HISS predicts that the interstitial H2 molecule in InGaZnO4 (amorphous, 3 K/ps cooling) (remark: a learned potential made the glass; not checked against measurements) has a SD of min. single-hop barrier over void-adjacent sites (H2 → metal-bound H + OH, charge 0) of 0.27 eV and a spread (1σ) over sites adjacent to voids in the lowest barrier for an elementary H2 diffusion step at charge 0 of 0.40 eV.